Simulation summary

CuGaBTe₄ (I4̄) by PBEsol+D3 -> density of electronic states g(E) within roughly 0.2 eV on either side of the Fermi level 0.392 states/eV per atom
CuSnO₂ (P4mm) by vdW-DF2 -> density of electronic states g(E) within roughly 0.2 eV on either side of the Fermi level 0.410 states/eV per atom, average Fermi velocity 3.314 10⁵ m/s
NbWS₄ (P6̄m2) by r2SCAN meta-GGA -> density of electronic states g(E) within roughly 0.2 eV on either side of the Fermi level 0.421 states/eV per atom
SnCN₂ (Ima2) by DFT (PBE) -> density of electronic states g(E) within roughly 0.2 eV on either side of the Fermi level 0.081 states/eV per atom
ScBN2 (P-6m2), on the lattice of AlBN2 by r2SCAN meta-GGA -> density of electronic states g(E) within roughly 0.2 eV on either side of the Fermi level 0.394 states/eV per atom, average Fermi velocity 2.482 10⁵ m/s
Li₂Cd₄PtNi (R3̄m) by DFT (PBE) -> density of electronic states g(E) within roughly 0.2 eV on either side of the Fermi level 0.380 states/eV per atom
Ag₄Cu₃Sn₃ (Amm2), under an applied pressure of 10 GPa by DFT (PBEsol) -> density of electronic states g(E) within roughly 0.2 eV on either side of the Fermi level 0.283 states/eV per atom
mitrofanovite Pt₃Te₄, (0001) in-plane biaxial strain of -0.8% by LAK -> density of electronic states g(E) within roughly 0.2 eV on either side of the Fermi level 0.297 states/eV per atom
HfW4C5 (R-3m) by DFT (PBE) (remark: doubtful) -> density of electronic states g(E) within roughly 0.2 eV on either side of the Fermi level 0.420 states/eV per atom
CuSnF₆ (R3̄) by DFT (PBEsol) -> density of electronic states g(E) within roughly 0.2 eV on either side of the Fermi level 0.523 states/eV per atom, spin polarisation of the electronic states near the Fermi level -100 %, maximum local spin moment 0.773 μB
Nb2TiC (P63/mmc) by r2SCAN+rVV10 -> density of electronic states g(E) within roughly 0.2 eV on either side of the Fermi level 1.099 states/eV per atom
MoNbS₄ (P6̄m2), (0001) in-plane biaxial strain of +1.2% by DFT-LDA -> density of electronic states g(E) within roughly 0.2 eV on either side of the Fermi level 0.435 states/eV per atom, strain energy per atom 4.015 meV per atom, average in-plane stress (tensile positive) 3.164 GPa